GGA-PBEsol gives tetragonal Ge2C(1 1 0) surface in I4_1/amd, no. 141 (film thickness 7.4 Å) a work function of 5.07 eV.